r2SCAN+rVV10 predicts that RbY<sub>3</sub>Hf<sub>2</sub>O<sub>9</sub> (space group P2<sub>1</sub>/m, #11) has a theoretical E<sub>g</sub> of 4.20 eV.
r²SCAN predicts that Li<sub>2</sub>CoN (space group P4/mmm, #123) has a cell volume per atom of 14.4 Å3/atom.
r2SCAN+U predicts that the (110) surface plane of MnTi<sub>2</sub>O<sub>6</sub> (space group P4<sub>2</sub>/mnm, #136) (on: cation) has an adsorption energy for H<sub>2</sub>O bound to a cationic metal or metalloid centre of -1.03 eV, an adsorption energy for NH<sub>3</sub> bound to a cationic metal or metalloid centre of -1.54 eV and a cation-site adsorption energy of H<sub>2</sub>O relative to that of NH<sub>3</sub> of 0.51 eV.
r2SCAN+U predicts that YCuWO<sub>6</sub> (space group Pna2<sub>1</sub>, #33) has a bulk elastic modulus of 169 GPa.
GGA-PBEsol gives AcNi<sub>2</sub>B<sub>2</sub> (space group I4/mmm, #139) a density of 8.74 g/cm^3, a decomposition energy (negative if stable) of 126 meV atom⁻¹ and a density of states at the Fermi level of 0.58 per eV per atom.
r²SCAN predicts that BaTe<sub>2</sub>O<sub>7</sub> (space group P2<sub>1</sub>2<sub>1</sub>2<sub>1</sub>, #19) has a shear modulus of 29 GPa and a Young's modulus E of 78 GPa.
HSE gives alpha-ZnP2O6 (space group C2/c) a theoretical E<sub>g</sub> of 7.03 eV.
HSE06 (on a learned potential's structures, which DFT didn't relax again where its forces were small, with any size correction from that potential's own relaxations, and in HSE06's lattice) predicts that ilmenite-type MnGeO<sub>3</sub> (space group R-3, #148) (ion: Cu, by: interstitial, directions: 1) has a HSE06 migration barrier of interstitial Cu along the lowest-energy path of 0.91 eV.
HSE predicts that Sc<sub>2</sub>HfPt<sub>3</sub>SnSb<sub>2</sub> (space group P-4m2, #115) has a theoretical minimum direct band gap of 1.00 eV and a theoretical SOC-corrected band gap of 0.86 eV.
r2SCAN+rVV10 gives RbTaW<sub>2</sub>Se<sub>6</sub> (space group P6<sub>3</sub>/mcm, #193) a formation energy per atom of -0.87 eV per atom.
r2SCAN+U gives HgMoO4 (space group C2/c) a density of 7.25 g/cm^3 and a decomposition energy (negative if stable) of -61 meV atom⁻¹.
r²SCAN gives LaPd<sub>3</sub>Ga<sub>8</sub> (space group Pm-3m, #221) a net magnetization of 0.00 μB per atom.